{"compound": "the aqueous conversion of [Ba(HO2)(H2O)8]⁺ (capped square antiprismatic, singlet, ligand bound by 1 O, protonated at O) to [Ba(HO2)(H2O)6]⁺ (square antiprismatic, singlet, ligand bound by 1 O and 1 OH, protonated at coordinated O)", "system": "balanced by liquid water; ligand, in any protonation state: peroxide", "method": "r2SCAN-D4/SMD//B3LYP-D4 with no outer waters", "remark": "not checked against measurements", "standard Gibbs free energy change at 25 °C [kJ/mol]": -11.0}
{"compound": "aqueous conversion of [Ga(C4H2O4)(H2O)4]⁺ (octahedral, singlet, ligand bound by 2 carboxyl O) to [Ga(C4H2O4)(H2O)5]⁺ (octahedral, singlet, ligand bound by 1 carboxyl O)", "system": "balanced by liquid water; ligand, in any protonation state: maleate", "method": "ωB97M-V/SMD//B3LYP-D4 with 12 explicit outer waters and a learned potential's vibrations", "remark": "not checked against measurements; unsure by about 10 kJ/mol", "standard Gibbs free energy change at 25 °C [kJ/mol]": 15.0}
{"compound": "aqueous conversion of [WO2(C3H2O4)(OH)2]²⁻ (distorted octahedral, singlet, ligand bound by 2 carboxyl O) to [WO3(C3H2O4)]²⁻ (trigonal bipyramidal, singlet, ligand bound by 2 carboxyl O)", "system": "balanced by liquid water; ligand, in any protonation state: malonate", "method": "ωB97M-V/SMD//B3LYP-D4 with no outer waters", "remark": "not checked against measurements", "standard Gibbs free energy change at 25 °C [kJ/mol]": 16.2}
{"compound": "the aqueous conversion of [Au(CH2N5)(H2O)] (linear, singlet, ligand bound by 1 ring N) to [Au(CH3N5)(OH)] (linear, singlet, ligand bound by 1 ring N, protonated at ring N)", "system": "balanced by liquid water; ligand, in any protonation state: 5-aminotetrazolate", "method": "ωB97M-V/SMD//B3LYP-D4 with no outer waters", "remark": "not checked against measurements", "standard Gibbs free energy change at 25 °C [kJ/mol]": 5.5}
{"compound": "aqueous conversion of [Ni(C2H3O2)2(H2O)3] (distorted octahedral, triplet, ligand bound by 3 carboxyl O) to [Ni(C2H3O2)2(H2O)4] (octahedral, triplet, ligand bound by 2 carboxyl O)", "system": "balanced by liquid water; ligand, in any protonation state: acetate", "method": "PBE0-D3(BJ)/SMD//B3LYP-D4 with no outer waters", "remark": "not checked against measurements", "standard Gibbs free energy change at 25 °C [kJ/mol]": -0.3}
{"compound": "aqueous conversion of [Ti(C2H4NO2)(OH)3(H2O)] (distorted octahedral, singlet, ligand bound by 1 O on N and 1 carbonyl O, protonated at amide N) to [Ti(C2H4NO2)(OH)3] (trigonal bipyramidal, singlet, ligand bound by 1 O on N and 1 carbonyl O, protonated at amide N)", "system": "balanced by liquid water; ligand, in any protonation state: acetohydroxamate", "method": "PBE0-D3(BJ)/SMD//B3LYP-D4 with no outer waters", "remark": "not checked against measurements", "standard Gibbs free energy change at 25 °C [kJ/mol]": -6.6}
{"compound": "aqueous conversion of [Ru(C2H6O2)(H2O)4]³⁺ (octahedral, doublet, ligand bound by 2 alcohol OH, protonated at coordinated alcohol O ×2) to [Ru(C2H6O2)(H2O)5]³⁺ (octahedral, doublet, ligand bound by 1 alcohol OH, protonated at alcohol O and coordinated alcohol O)", "system": "balanced by liquid water; ligand, in any protonation state: ethylene glycol", "method": "ωB97M-V/SMD//B3LYP-D4 with 12 explicit outer waters and a learned potential's vibrations", "remark": "not checked against measurements; unsure by about 10 kJ/mol", "standard Gibbs free energy change at 25 °C [kJ/mol]": 17.0}
{"compound": "aqueous conversion of [Sn(NH3)2(H2O)2]²⁺ (distorted seesaw, singlet) to [Sn(NH3)2(H2O)]²⁺ (trigonal pyramidal, singlet)", "system": "balanced by liquid water", "method": "PBE0-D3(BJ)/SMD//B3LYP-D4 with no outer waters", "remark": "not checked against measurements", "standard Gibbs free energy change at 25 °C [kJ/mol]": 7.8}
{"compound": "the aqueous conversion of [Hf(OH)3(H2O)4]⁺ (pentagonal bipyramidal, singlet) to [Hf(OH)3(H2O)3]⁺ (octahedral, singlet)", "system": "balanced by liquid water", "method": "r2SCAN-D4/SMD//B3LYP-D4 with no outer waters", "remark": "not checked against measurements", "standard Gibbs free energy change at 25 °C [kJ/mol]": -16.5}
{"compound": "the aqueous conversion of [Cu(C2H8N2)(H2O)3]²⁺ (square pyramidal, doublet, ligand bound by 2 amine N) to [Cu(C2H8N2)(H2O)2]²⁺ (square planar, doublet, ligand bound by 2 amine N)", "system": "balanced by liquid water; ligand, in any protonation state: ethylenediamine", "method": "LC-ωPBE-D3(BJ)/SMD//B3LYP-D4 with no outer waters", "remark": "not checked against measurements", "standard Gibbs free energy change at 25 °C [kJ/mol]": 10.3}
{"compound": "aqueous conversion of [LaCl(H2O)7]²⁺ (square antiprismatic, singlet) to [LaCl(H2O)8]²⁺ (tricapped trigonal prismatic, singlet)", "system": "balanced by liquid water", "method": "r2SCAN-D4/SMD//B3LYP-D4 with no outer waters", "remark": "not checked against measurements", "standard Gibbs free energy change at 25 °C [kJ/mol]": -0.5}
{"compound": "conversion of singlet distorted octahedral [MgF(OH)(H2O)4] to singlet trigonal bipyramidal [MgF(OH)(H2O)3] in aqueous solution", "system": "balanced by liquid water", "method": "ωB97M-V/SMD//B3LYP-D4 with no outer waters", "remark": "not checked against measurements", "standard Gibbs free energy change at 25 °C [kJ/mol]": -7.7}
{"compound": "aqueous conversion of [VO(C2H3O2)(OH)2(H2O)] (distorted octahedral, singlet, ligand bound by 2 carboxyl O) to [VO2(C2H3O2)(H2O)] (trigonal bipyramidal, singlet, ligand bound by 2 carboxyl O)", "system": "balanced by liquid water; ligand, in any protonation state: acetate", "method": "PBE0-D3(BJ)/SMD//B3LYP-D4 with no outer waters", "remark": "not checked against measurements", "standard Gibbs free energy change at 25 °C [kJ/mol]": 1.2}
{"compound": "aqueous conversion of [Ce(HO2)3(H2O)3] (roughly tricapped trigonal prismatic, doublet, ligand bound by 3 O and 3 OH, protonated at coordinated O ×3) to [Ce(HO2)3(H2O)2] (dodecahedral, doublet, ligand bound by 3 O and 3 OH, protonated at coordinated O ×3)", "system": "balanced by liquid water; ligand, in any protonation state: peroxide", "method": "LC-ωPBE-D3(BJ)/SMD//B3LYP-D4 with no outer waters", "remark": "not checked against measurements", "standard Gibbs free energy change at 25 °C [kJ/mol]": -6.8}
{"compound": "aqueous conversion of [Zn(C6H5O7)(OH)(H2O)]²⁻ (distorted trigonal bipyramidal, singlet, ligand bound by 1 alcohol OH and 2 carboxyl O, protonated at coordinated alcohol O) to [Zn(C6H5O7)(OH)]²⁻ (tetrahedral, singlet, ligand bound by 1 alcohol OH and 2 carboxyl O, protonated at coordinated alcohol O)", "system": "balanced by liquid water; ligand, in any protonation state: citrate", "method": "ωB97M-V/SMD//B3LYP-D4 with no outer waters", "remark": "not checked against measurements", "standard Gibbs free energy change at 25 °C [kJ/mol]": -0.8}
{"compound": "aqueous conversion of [Sr(C2O4)(H2O)6] (square antiprismatic, singlet, ligand bound by 2 carboxyl O) to [Sr(C2O4)(H2O)6] (capped octahedral, singlet, ligand bound by 1 carboxyl O)", "system": "ligand, in any protonation state: oxalate", "method": "r2SCAN-D4/SMD//B3LYP-D4 with no outer waters", "remark": "not checked against measurements", "standard Gibbs free energy change at 25 °C [kJ/mol]": 7.3}